Simulation summary

Crystal; Symmetry; System; Theory; Remark; Result
Sc4SiSe3; I4/mmm, tetragonal; neutral Si-on-Se antisite defect (site 2 of 2), 32-atom cell; DFT-r2SCAN; -; "average outward movement of the atoms coordinating the defect site -0.080 angstrom; maximum displacement of a host atom from its unrelaxed position 0.100 angstrom"
BaGeAs2O8; C2/m; neutral O vacancy (site 2 of 3), 36-atom cell, from the pure elements; r2SCAN+rVV10; -; defect formation enthalpy ΔHf 2.4 eV
(100) HfSi2C3 surface; Imm2, orthorhombic; 8.0 Å film; DFT-r2SCAN; -; electron affinity 3.4 eV
RhAg6Au2; Immm, orthorhombic; -; PET-OMat-S (machine-learned potential); -; volume per atom 17 A^3/atom
ordered Cd0.875Zn0.125S; Imm2, orthorhombic; neutral Li interstitial, 32-atom cell, from the pure elements; DFT-HSE06; doubtful: it includes the strain energy of another functional's geometry; defect formation enthalpy ΔHf -0.4 eV
(010) Rh2CoCu2Al5 surface; Amm2, orthorhombic; 6.3 Å film; DFT-HSE06; -; magnetic moment 0.1 μB per atom
(110) HfTi2AlN surface; Cmcm, orthorhombic; 11.9 Å film; DFT-HSE06; doubtful: it includes the strain energy of another functional's geometry; E_surf 2.5 J m-2
Bi2FeAlO6; R-3, rhombohedral; neutral Bi vacancy, 40-atom cell; DFT-r2SCAN; not the ground state; "total spin magnetic moment of the cell 17 Bohr magnetons; largest local spin magnetic moment μ_spin 3.869 Bohr magnetons"
Ti3In; Fm-3m, cubic; neutral In vacancy, 32-atom cell, Ti-rich; DFT-PBEsol; -; defect formation enthalpy ΔHf 2.2 eV
NiSbTe; P213; (001) surface, 9.4 Å film; PBEsol+DMFT; -; "maximum long-time d-shell magnetic moment in the paramagnetic phase 0.110 Bohr magnetons; highest instantaneous on-site magnetic moment of the d electrons 0.999 Bohr magnetons; QP mass enhancement 1.208"
KLuW2O8; C2/c; -; DD-PBE0; -; "theoretical widest gap in the density of states around EF 5.745 eV; theoretical HOMO-LUMO gap 5.745 eV"
TiPd4Al3; R-3m, rhombohedral; neutral Al-on-Ti antisite defect, 32-atom cell, from the pure elements; r2SCAN+SOC; doubtful: it includes the strain energy of another functional's geometry; defect formation enthalpy ΔHf -0.4 eV
BaAu2AlSn; Cmme, orthorhombic; substitutional Si on the Sn site, 1 in 6; DFT-r2SCAN; -; "lattice parameter a 6.722 angstrom; b 6.765 angstrom; lattice parameter c 10.59 angstrom; mean distance between the dopant and its 4 nearest neighbours 2.679 angstrom; change in cell volume per atom -1.607 %"
(10-11) Li2SrAg2P2 surface; R-3m, rhombohedral; 7.4 Å film; DFT-r2SCAN; -; VBM depth below vacuum 3.4 eV
NiTi; Pnma; (001) surface, 10.1 Å film; DFT-r2SCAN; -; "mean distance to the closest neighbouring atom 2.437 angstrom; separation of the film's two opposite outermost atomic planes 8.519 angstrom; shortest interatomic contact 2.324 angstrom"
SiSb4Te7; P-3m1, trigonal; substitutional In on the Si site, 1 in 4; rVV10; -; energy of substitution -0.9 eV